Compound & Space group & System & Method & Result \\
\hline
orthorhombic Mg$_2$O$_3$Sr & Immm & - & r²SCAN & heat of formation -2.90 eV per atom \\
ScCrN2 & R-3m & (10-14) surface, ending in ScCrN2 over ScCrN2 & r²SCAN & on-site magnetic moment μ of the outermost Cr atoms 2.24 μB \\
laurionite (ClHOPb) & - & (101) facet, top layer Cl, then H & r²SCAN & surface energy per unit area 0.19 J/m^2 \\
orthorhombic Ga$_2$O$_4$Zn & Imma & Va$_{\mathrm{Zn}}$ migration, ion charge: 2, path: the easiest & HSE06 on a learned potential's paths & E$_{mig}$ 0.45 eV \\